Calculated properties

The (010) surface plane of Mg3Te2Se (space group No. 9) was studied in DD-RSH-CAM, as a correction to r2SCAN, where its electron affinity (EA) from the DD-RSH-CAM hybrid functional equals 2.96 eV and its E_vac − E_VBM (DD-RSH-CAM, lowest-energy surface) equals 6.84 eV.